Simulation summary

At the HSE06 hybrid DFT level, CaMgO₄ in P2₁/c, #14 (P1̄-ordered, unlike-pair fraction 67%) shows an energy relative to the P21/c order of 0.004 meV/atom.